DFT results

WC run on FePd (space group Pmma) finished: mean density of states in a window of roughly ±0.2 eV centred on EF = 0.923 states/eV per atom, Fermi-surface average of vF = 3.083 10⁵ m/s, spin polarisation in the vicinity of the Fermi level = -72.82 %, max. atomic spin moment ms = 2.963 μ_B; vs observed: FePd (CuAu (L1_0) type, ordered, P4/mmm): ordered moment 2.9 μB (for Fe, extrapolated to 0 K, neutron diffraction and magnetization)